DFT results

H/Si(100)-(2×1) (1 ML, one H per dimer atom), surface Si atom (bonded to 3 Si, and to F of the adsorbate; 1.3 Å below the adsorbate-free surface's top heavy atom) beside reacted ClF3 (split into Cl (on Si) and 3 × F (on Si)), θ = 0.85 nm⁻² by r²SCAN+rVV10 (remark: other products may be lower) → shortest bond length Si-Si 2.32 Å, longest bond length Si-Si 2.39 Å, bond length Si-F (to the adsorbate) 1.64 Å
Si0.5Ge0.5(100)-(2×1), with one H on each dimer atom, surface Si atom (bonded to 2 Si and Ge, and to F of the adsorbate; 2.9 Å below the adsorbate-free surface's top heavy atom) beside reacted ClF3 (split into Cl (on Si) and 3 × F (on Si)), coverage 0.82 per nm² by r²SCAN+rVV10 (remark: one random arrangement of the alloy; other products may be lower) → shortest bond length Si-Si 2.32 Å, longest bond length Si-Si 2.35 Å, bond length Si-Ge 2.34 Å, bond length Si-F (to the adsorbate) 1.65 Å
bare C54-TiSi2(001), surface Si atom (bonded to 2 Si and 4 Ti, and to Ta of the adsorbate; 0.1 Å below the adsorbate-free surface's top heavy atom) beside reacted Ta(NMe2)5 (split into C8H24N4Ta (on Si and Ti) and C2H6N (on Ti)), coverage 0.64 per nm² by r²SCAN+rVV10 (remark: the thin slab distorts; the surface is metastable, as it has a lower form; other products may be lower) → shortest bond length Si-Si 2.43 Å, longest bond length Si-Si 2.60 Å, shortest bond length Si-Ti 2.55 Å, longest bond length Si-Ti 2.77 Å, bond length Si-Ta (to the adsorbate) 2.62 Å